Computed values

With HSE06 hybrid DFT, we obtain for Cs1 Ni1 O8 Se2 (space group R$\bar{3}$) a calculated direct gap E$_{g}$^dir of 2.31 eV.
Calculations on Sr5Au2O8 (space group I4/mmm) with r2SCAN meta-GGA yield an average Bader volume per Sr atom of 16.1 Å^3, an average Bader volume per Au atom of 16.8 Å^3 and an average Bader volume per O atom of 14.0 Å^3.